First-principles data

- Cd1 F6 Si1 (R-3): DFT-HSE06 average electron effective mass 0.60 m0
- Ag1 Se3 Sr1 Y1 (Cmcm): r2SCAN+SOC average electron effective mass 0.70 m0
- ordered Mg0.6Hg0.4S0.2Se0.8 (R3m): DFT-HSE06 average electron effective mass 0.12 m0
- Ag1 Al1 S4 Zn2 (I-42m): DFT-r2SCAN average electron effective mass 0.22 m0
- rock-salt SrO (Fm-3m), at 8 GPa: LDA (VWN) average electron effective mass 0.48 m0 [lab value: SrO (Fm-3m) at ambient pressure: electron mass 0.77 m_e (polaron, Hall mobility)]
- Ba3 Mg1 N2 O1 (P4/mmm): HLE17 average electron effective mass 0.34 m0
- Cs1 In1 O2 (R3m): DFT-r2SCAN average electron effective mass 0.32 m0
- LiBeAs (P63mc): TASK average electron effective mass 0.38 m0
- Lu2InBiO6 (R3): DFT-r2SCAN average electron effective mass 0.89 m0
- Ga1 Li5 O4 (P2/m): DFT-PBEsol average electron effective mass 0.53 m0
- F4 In2 Sr1 (I4/mmm): rVV10 average electron effective mass 0.47 m0
- HgInPS (R3m): DFT-r2SCAN average electron effective mass 0.06 m0